Within rev-vdW-DF2, Al(CH3)3 coadsorbed with acac on Mo(110) (acac preadsorbed at 2.3 nm⁻²) (1.75 nm² cell, acac: acetylacetonate) (remark: this method missed its lab check on clean surfaces; the layer has a lower arrangement that the search missed) is found to have an adsorption energy (negative if bound) of -1.10 eV.

A N_O-Y_Ti pair in anatase (TiO2) (charge -1, spin 1/2, about C2v symmetry, nucleus: Y with 5 O at 2.12 to 2.24 Å and 1 N at 2.34 Å, part of the defect, 2.34 Å from the atom with the most spin) was studied in HSE (remark: this charge is never the stable one; the isotropic part lacks core polarization), where its isotropic ⁸⁹Y hyperfine coupling a equals 2.85 MHz and its axial ⁸⁹Y hyperfine coupling b (A∥ = a + 2b) equals -0.77 MHz.